First-principles data

r²SCAN+U run on Ag₂NiMnO₄ [P2/m] finished: mh* along b = 0.69 mₑ, hole effective mass along a = 1.5 mₑ, effective hole mass along the ab-plane normal = 43 mₑ